Simulation summary

transition-state theory on r²SCAN+rVV10 run on amorphous SiO₂ dried to 1.4 free OH per nm², with strained Si atoms exposed, reaction MoO2Cl2 → MoO2Cl2* (in which the surface's O-Si bond parts) at a full inhibitor layer of (dimethylamino)trimethylsilane (bound by SiMe3(NMe2) → SiC3H9* + C2H6N*; 0.7 per nm²), in-plane cell area 1.45 nm², pressure of the gas 10 Pa (remark: not checked against measurements; an unconfirmed saddle; one patch of a glass that a learned potential made; the slab has a lower form; with estimated vibrations) finished: Arrhenius activation energy at 400 °C, relative to the adsorbed state = 0.79 eV, log10 of the first-order pre-exponential factor for reaction of the adsorbed species in s⁻¹ at 400 °C = 12.4, log10 of the first-order rate constant for reaction of the adsorbed species, in s⁻¹, at 400 °C = 6.5, base-10 logarithm of the reverse rate coefficient in s⁻¹ at 400 °C = 1.1, log10(forward TOF / s⁻¹) at 400 °C, without the back reaction = -0.4
transition-state theory on rev-vdW-DF2//r²SCAN+rVV10 run on amorphous Al2O3 with 7.2 OH per nm², reaction O-H* + WCl5 → O-WCl4* + HCl at a full inhibitor layer of bis(dimethylamino)dimethylsilane (bound by SiMe2(NMe2)2 + H* → SiC4H12N* + C2H7N; 1.8 per nm²), less one molecule per cell,, 1.11 nm² cell, gas at 10 Pa (remark: not checked against measurements; one patch of a glass that a learned potential made; the slab has a lower form; with estimated vibrations) finished: Arrhenius activation energy at 400 °C, relative to the adsorbed state = 0.57 eV, log10 of the first-order rate constant for reaction of the adsorbed species, in s⁻¹, at 400 °C = 9.6, base-10 logarithm of the reverse rate coefficient in s⁻¹ at 400 °C = 8.2, log10 of the reaction probability per surface collision at 400 °C = 0.0
transition-state theory on rev-vdW-DF2//r²SCAN+rVV10 run on clean Cu(111), reaction Hf(NMe2)4 → C8H23HfN4* + H* (by C-H scission; Hf(NMe2)4 = tetrakis(dimethylamido)hafnium) at a full inhibitor layer of 3-hexyne (bound by hexyne → C6H9* + ½ H2; 2.7 per nm²), less one molecule per cell,, in-plane cell area 1.48 nm², pressure of the gas 10 Pa (remark: not checked against measurements; an unconfirmed saddle; the inhibitors move aside, over an unknown barrier; with estimated vibrations) finished: Arrhenius activation energy at 250 °C, relative to the adsorbed state = 1.05 eV, log10 of the first-order rate constant for reaction of the adsorbed species, in s⁻¹, at 250 °C = -0.2, base-10 logarithm of the reverse rate coefficient in s⁻¹ at 250 °C = 11.1, log10 of the reaction probability per surface collision at 250 °C = -13.2
transition-state theory on rev-vdW-DF2//r²SCAN+rVV10 run on bare Ru(0001), reaction Ru(EtCp)2 → C14H17Ru* + H* (by C-H scission; Ru(EtCp)2 = bis(ethylcyclopentadienyl)ruthenium) at a full inhibitor layer of 1,3-dimethylimidazol-2-ylidene (bound by IMe → C5H7N2* + ½ H2; 3.8 per nm²), less one molecule per cell,, 1.57 nm² cell, gas at 10 Pa (remark: not checked against measurements; with estimated vibrations) finished: Arrhenius activation energy at 250 °C, relative to the adsorbed state = 0.88 eV, log10 of the first-order rate constant for reaction of the adsorbed species, in s⁻¹, at 250 °C = 4.3, base-10 logarithm of the reverse rate coefficient in s⁻¹ at 250 °C = 8.1, log10 of the reaction probability per surface collision at 250 °C = -6.8
transition-state theory on optB88-vdW//r²SCAN+rVV10 run on β-Si3N4(0001) with 6.0 OH and 6.0 NH per nm², reaction O-H* + HfCp2Cl2 → O-Hf(C5H5)2Cl* + HCl (HfCp2Cl2 = dichlorobis(cyclopentadienyl)hafnium), 1.50 nm² cell, gas at 10 Pa (remark: r2SCAN+rVV10 missed its lab check on sticking probabilities; the saddle may be that of another motion; the slab has a lower form) finished: Arrhenius activation energy at 250 °C, relative to the adsorbed state = 0.72 eV, log10 of the first-order rate constant for reaction of the adsorbed species, in s⁻¹, at 250 °C = 5.9, base-10 logarithm of the reverse rate coefficient in s⁻¹ at 250 °C = 9.4, log10 of the reaction probability per surface collision at 250 °C = -4.3
transition-state theory on r²SCAN+rVV10 run on non-crystalline HfO₂ with 6.7 surface OH groups per square nanometer, reaction PH3 → PH2* + H* (with the H going to the surface's O), in-plane cell area 1.19 nm², pressure of the gas 10 Pa (remark: this method missed its lab check on sticking probabilities; one patch of a glass that a learned potential made; other bonds change too) finished: Arrhenius activation energy at 250 °C, relative to the adsorbed state = 0.74 eV, log10 of the first-order pre-exponential factor for reaction of the adsorbed species in s⁻¹ at 250 °C = 11.5, log10 of the first-order rate constant for reaction of the adsorbed species, in s⁻¹, at 250 °C = 4.4, base-10 logarithm of the reverse rate coefficient in s⁻¹ at 250 °C = 11.5, log10(forward TOF / s⁻¹) at 250 °C, without the back reaction = -1.4
transition-state theory on optB88-vdW//r²SCAN+rVV10 run on hydroxylated ZrO₂(1̄11) in the monoclinic phase, with 4.5 bridging OH/nm², reaction C6H11O* + H2O → C6H12O + OH* at a full inhibitor layer of 3-hexyne (bound by hexyne + H* → C6H11*; 3.0 per nm²), in-plane cell area 1.33 nm², pressure of the gas 10 Pa (remark: r2SCAN+rVV10 missed its lab check on layers' densities and losses; the top comes before the co-reactant splits) finished: Arrhenius activation energy at 250 °C, relative to the adsorbed state = 1.51 eV, log10 of the first-order rate constant for reaction of the adsorbed species, in s⁻¹, at 250 °C = -1.6, base-10 logarithm of the reverse rate coefficient in s⁻¹ at 250 °C = 5.5, log10 of the reaction probability per surface collision at 250 °C = -8.1
transition-state theory on r²SCAN+rVV10 run on clean W(110), reaction MoCl5 → MoCl5* (between the inhibitors) at a full inhibitor layer of iodoethane (bound by EtI → C2H4* + I* + ½ H2; 2.7 per nm²), in-plane cell area 1.48 nm², pressure of the gas 10 Pa (remark: not checked against measurements; from a constrained structure, not a true saddle; the adsorbed precursor is ionized, so this holds only at about one per cell; the inhibitors move aside, over an unknown barrier; the top may be a constrained point on the way into the layer; with estimated vibrations) finished: Arrhenius activation energy at 400 °C, relative to the adsorbed state = 0.11 eV, log10 of the first-order pre-exponential factor for reaction of the adsorbed species in s⁻¹ at 400 °C = 12.2, log10 of the first-order rate constant for reaction of the adsorbed species, in s⁻¹, at 400 °C = 11.4, log10(forward TOF / s⁻¹) at 400 °C, without the back reaction = 4.1